* single W adatom on 1 ML pseudomorphic Rh/Cu(111): transition-state theory on RPBE (remark: not checked against measurements; the added element's arrangement is assumed; the prefactor is assumed, and may be tenfold off) surface exchange rate per path for the adatom at 25 °C 0.0050 s⁻¹, surface exchange rate per path for the adatom at 100 °C 6.8 s⁻¹, surface exchange rate per path for the adatom at 250 °C 27000 s⁻¹, surface exchange rate per path for the adatom at 400 °C 2.9e+06 s⁻¹
* AlCo (Pm-3m, #221), Al randomly substituted for Co, 6.1 per 100 lattice sites, i.e. 12% of the Co sublattice, ferromagnetic initialization: DFT-PBEsol d_min(Co–Co) 2.76 Å, d_min(Co–Al) 2.33 Å, d_min(Al–Al) 2.49 Å
* diamond cubic Si (Fd-3m, #227), H interstitial paired with a substitutional S atom, charge 0, spin 1/2, about C3v symmetry, nucleus: H with 1 Si at 1.52 Å, part of the defect, 5.9 Å from the atom with the most spin: r²SCAN on HSE06 geometries (remark: the cell is far too small for this state) ¹H isotropic hyperfine coupling constant 7.10 MHz, ¹H anisotropic hyperfine constant b (A∥ = a + 2b) 0.10 MHz, Voronoi spin population of the atom 0.003 electrons
* aniline adsorbed on GaAs(100)-(2×2), ending in As dimers with one H each, 0.78 intact molecules per nm²: RPBE-D3//r²SCAN+rVV10 (remark: not checked against measurements) energy of adsorption, negative when adsorption is favorable -0.55 eV
* bare β-Ga2O3(010), ordered monolayer of the amine C8H19N (R-NH2 → RNH2*, R = octyl), 1.46 molecules per nm², 1 per cell: rev-vdW-DF2 total number of gauche linkages in the tails 0 per cell, avg. no. of bonds to substrate 1 per molecule, adsorbate–substrate bond distance r(N–Ga) 2.03 Å
* amorphous indium-gallium oxide (1:1 In:Ga), O atom (neighbours Ga at 1.91 Å (which has 5 O), In at 2.10 Å (5 O), In at 2.12 Å (6 O)), pristine, quenched model 8, 1 eV broadening, energies calibrated against the measured ZnO peak: LAK with a full core hole on r²SCAN geometries (remark: such values missed their lab check; a learned potential made the glass) X-ray absorption onset E_onset at the O K edge (0.25 Mb criterion) 531.65 eV, O K-edge XAS centroid (528–548 eV) 538.55 eV, E_peak (O K-edge XAS, peak 1 of 3) 534.0 eV, O K-edge absorption peak energy (2nd of 3 peaks) 538.3 eV, O K-edge XAS peak energy E_peak (3rd of 3) 540.0 eV
* pristine Nb(110), ordered monolayer of the carboxylic acid C19H38O2 (R-COOH → RCOO* + ½ H2, R = octadecyl), packing density 4.34 molecules/nm², 1 per supercell: r²SCAN+rVV10 on rev-vdW-DF2 geometries (remark: not checked against measurements; a carboxylate has bent over, and binds through its carbon too) energy of reaction per attached molecule starting from the unfunctionalised substrate and the gas (negative if downhill) -4.84 eV
* gas-phase ligand exchange TiCpCl3 + Al(CH3)3 → Ti(CH3)Cl3 + Al(CH3)2Cp: ωB97X-D3(BJ) entropy of reaction at 298 K and 1 bar 0.4 J/(mol K), ZPE contribution to the enthalpy of reaction -3.5 kJ/mol
* NbSi2 (P6_222, #180), freestanding 0.43 nm thick membrane with (10-11) surface orientation, made, 11 atomic layers, symmetric Si termination, as-cut d_12 = 0.67 Å to the subsurface Si layer: PBEsol on rescaled r²SCAN geometries (remark: this method missed its lab check on elements' work functions; the relaxation wasn't fully converged) work function 4.87 eV
* a-Al2O3 on a-In3GaZn2O8, Al atom (bonded to 3 O at 1.75 to 1.81 Å and 1 In at 2.89 Å; 1.6 Å from the defect's centre; 0.3 Å into the amorphous Al2O3 from the interface) at an O vacancy (charge 0; 0.6 Å into the amorphous In3GaZn2O8 from the interface) in a stack: PBEsol ΔSCF on HSE06 geometries (remark: atoms' shifts narrowly missed their lab check; one small model of the interface; the frozen core made Al's shifts 12% off in test molecules) Al 2p core-electron binding energy shift (ΔCEBE), zeroed at the interior average of the amorphous Al2O3 film without the defect -0.44 eV, ΔE_init(Al 2p) relative to the mean binding energy inside defect-free a-Al2O3 0.49 eV, final-state term in ΔE_B(Al 2p), taking the interior mean of the defect-free amorphous Al2O3 as zero -0.93 eV
* 4H-CSi, native C interstitial paired with a Sc dopant on a Si site, k configuration on the Si sublattice, M(q = +3) = 0 μ_B, M(q = +2) = 1 μ_B: HISS (remark: the same atoms are lower as another defect; one charge is never the lowest (negative U); an unsure charge correction) mass-weighted displacement ΔQ between charge states +3 and +2 1.01 amu^½ Å, largest atomic displacement between the +3 and +2 charge states 0.09 Å
* Al3InP4 (P-43m, #215), K dopant on an In site, ordered alloy: DFT-r2SCAN net atomic charge of K from Bader analysis, defect charge state +3 0.79 e, net atomic charge of K from Bader analysis, defect charge state 0 0.73 e, net atomic charge of K from Bader analysis, defect charge state -2 0.71 e